Computed values

AcBaGe3 (I-42d) (element: Li) was studied in r2SCAN, where its average binding energy per Li atom in the voids equals 0.02 eV, its average lithium insertion voltage equals 0.02 V, its volume expansion upon Li insertion equals 5.8 % and its lithium uptake in atoms per formula unit equals 1.
BFeSe3 (Pnma) was studied in r²SCAN+rVV10, where its maximum local moment m_max equals 3.19 Bohr magnetons, its Js equals 0.00 T and its lowest energy among non-FM spin configurations, referenced to FM equals -106 meV per magnetic atom.
the Fe3GeScZr (10-11) surface (P63mc) was studied in r2SCAN, where its E_surf equals 2.08 J m-2.
Within r²SCAN+DMFT at 600 K with a fixed double counting, paramagnetic, AlC5Cr2Ti4 (P63/mmc) (double counting: fixed, bands: r2scan, kelvin: 600) is found to have a band gap of the paramagnetic state from DMFT of 0.0 eV, a maximum persistent local magnetic moment along one axis in the paramagnetic state (DMFT) of 0.75 Bohr magnetons and a largest unscreened (instantaneous) local moment along one axis within DMFT of 2.05 Bohr magnetons.
FeIr2 (P-3m1) was studied in r2SCAN, where its formation energy from the elements equals -0.05 eV atom⁻¹.
CoMnSn (Cmcm) was studied in r2SCAN, where its volume per atom equals 15.5 Å^3/atom.
Within HSE06, pyrochlore bismuth platinate is found to have a calculated bandgap of 2.09 eV.
Within PBEsol+DMFT at 600 K with a fixed double counting, Heusler Co2GaMn (double counting: fixed, bands: pbesol, kelvin: 600) is found to have a magnetic-ion character at the poorer band edge in DMFT, set to 0 if gapless or if a wide band determines the gap of 0.00 %.
Mg3O4V (R-3m) was studied in r²SCAN+U, where its VB1–VB2 splitting at the VBM equals 0.00 eV, its minimum splitting between the top two valence bands near the VBM equals 0.00 eV and its splitting between the spin-up and spin-down valence band maxima equals 0.00 eV.
PaSb (R-3m) was studied in r²SCAN+rVV10, where its bulk modulus B0 equals 79 GPa.
Within r2SCAN, AgCo4Cu5La2 (Cmmm) is found to have a ρ_calc of 8.29 g/cm³, an E_hull (compound itself excluded from the hull) of 81 meV/atom, a cohesive energy (E_coh) of 4.14 eV atom⁻¹ and a density of states at the Fermi level of 0.60 per eV per atom.
Within PBEsol+DMFT at 600 K with a fixed double counting, paramagnetic, Cr5Si3 (P63/mcm) (double counting: fixed, bands: pbesol, kelvin: 600) is found to have a band gap of the paramagnetic state from DMFT of 0.0 eV, a m*/m_DFT from DMFT of 2.06, a γ per formula unit (DMFT) of 57.0 mJ/(mol K²), a maximum persistent local magnetic moment along one axis in the paramagnetic state (DMFT) of 1.01 Bohr magnetons and a largest unscreened (instantaneous) local moment along one axis within DMFT of 2.25 Bohr magnetons. When Cr5Si3 (I4/mcm) is measured, the band gap is 0 eV (metallic, no gap).